Formula, Space group, Method, Cell volume per atom [A^3/atom]
NaLiF2, No. 33, r2SCAN, 10
Li7AsF4, I4/mmm, r2SCAN, 11
Pt5In4Al6, I4/mmm, r2SCAN, 19
LiOsO4, No. 82, PBE, 26
Cs2Ag2CrS4, No. 72, r2SCAN+rVV10, 26
KNpO3, No. 221, PBE, 16
LuBiTeO6, P-31c, PBE, 15
SrGeN2, No. 19, r2SCAN, 14
LiMn2F6, No. 1, r2SCAN+U, 12
ZnCo2Ti3N3, No. 123, r2SCAN, 10
NaC6, No. 194, r2SCAN, 10
LaCuMgTe3, Cmcm, r2SCAN+rVV10, 27